r2SCANh run on double perovskite lanthanum magnesium titanate finished: theoretical smallest direct gap = 4.64 eV, mass density = 6.10 g cm⁻³, energy relative to competing phases = -32 meV per atom